Simulation summary

With HISS, we obtain for interstitial oxygen close to the interface of amorphous Al2O3 with the (001) face of In2O3 in the bixbyite structure (2.7 Å into the amorphous Al2O3 from interface 2, bonded to 1 Al + 1 In + 1 O at charge +2, bonded to 3 Al at charge -2) (remark: one site in one model; a metastable level in HSE06; its depth differs with its charge; the same calculation in HSE06 missed its lab check) a +1/0 thermodynamic transition level with respect to the VBM of bixbyite In2O3 of 1.50 eV.